{"compound": "AlGaInPTe3", "space_group": "Cm", "method": "PET-OMat-S (machine-learned potential)", "formation energy [eV/atom]": -0.4}
{"compound": "PdW8", "space_group": "I4/mmm", "method": "OFR2", "formation energy [eV/atom]": 0.2}
{"compound": "alpha-selenium(IV) oxide", "method": "r²SCAN+D4", "formation energy [eV/atom]": -0.7, "expt.": "formation enthalpy -225.4 kJ/mol (tetragonal, 298.15 K)"}
{"compound": "Ca3Ba2Ge", "space_group": "R-3m", "method": "SCAN+rVV10", "formation energy [eV/atom]": -0.1}
{"compound": "La2B2O4SeS", "space_group": "Cm", "method": "DFT-r2SCAN", "formation energy [eV/atom]": -2.8}
{"compound": "GeC7", "space_group": "P-43m", "method": "DFT-PBEsol", "formation energy [eV/atom]": 0.7}
{"compound": "GaIn3As2NSb", "space_group": "Cm", "method": "DFT-r2SCAN", "formation energy [eV/atom]": 0.0}
{"compound": "Ga7As6Sb", "space_group": "I-4m2", "method": "PET-MAD-S 1.6+D3(BJ) (machine-learned potential)", "formation energy [eV/atom]": -0.4}
{"compound": "CaSrO4", "space_group": "C2", "method": "DFT (LDA)", "formation energy [eV/atom]": -2.5}
{"compound": "Al2Cu2NiIrTi2", "space_group": "P-4m2", "method": "DFT-HSE06", "remark": "doubtful: it includes the strain energy of another functional's geometry", "formation energy [eV/atom]": -0.6}
{"compound": "NbSi5C6", "space_group": "P3m1", "method": "PET-MAD-S 1.6 (machine-learned potential)", "formation energy [eV/atom]": -0.2}
{"compound": "TiSb2O6F2", "space_group": "P-3", "method": "DFT (LDA)", "remark": "doubtful: it includes the strain energy of another functional's geometry", "formation energy [eV/atom]": -2.1}